Simulation summary

1. shorted MIM capacitor with a wurtzite GaN(0001) dielectric and Cr(110) electrodes, 8 cation planes thick, bcc Cr strained to fit the film, single domain, at the interface that the polarization points away from: r2SCAN+rVV10 (remark: not checked against measurements; an interface reacted) number of contacts per unit area between film N and electrode Cr atoms 36.5 per nm², d_min(N_film–Cr_electrode) 1.81 Å, mean interfacial bond length between film N and electrode Cr 2.03 Å, number of contacts per unit area between film Ga and electrode Cr atoms 31.9 per nm², d_min(Ga_film–Cr_electrode) 2.48 Å, mean interfacial bond length between film Ga and electrode Cr 2.67 Å